Q: What does r²SCAN give for interstitial-type H defect near the boundary of non-crystalline La2O3 on non-crystalline SiO2 (3.5 Å into the amorphous SiO2 from interface 2, bonded to 1 O at charge +1, bonded to 1 Si at charge -1) (remark: one site in one model; one charge is only metastable; includes a wider rearrangement of the stack; the same calculation in HSE06 missed its lab check)?
A: The Fermi level above the amorphous La2O3 VBM at which charge states +1 and 0 have equal formation energy is 3.89 eV.